Simulation summary

[PET-MAD-S 1.6 (machine-learned potential)] AlN (aluminum nitride) in No. 194: bulk modulus = 248 GPa; vs expt.: AlN (hexagonal, P63mc): bulk modulus 207.9 GPa